First-principles data

[ωB97M-V/SMD//B3LYP-D4 with no outer waters] aqueous-phase [TiO(C9H7NO)(H2O)4]2+, distorted octahedral, singlet, ligand bound by 1 phenolic O, protonated at ring N; ligand, in any protonation state: 8-hydroxyquinolinate: Ti charge in Knizia's intrinsic atomic orbital scheme = 1.40 e, intrinsic atomic orbital charge on the 8-hydroxyquinolinate ligand = 0.47 e, average intrinsic atomic orbital (IAO) charge per coordinated water molecule = 0.19 e, IAO charge on the oxo ligand = -0.62 e, most positive H atomic charge (IAO) = 0.449 e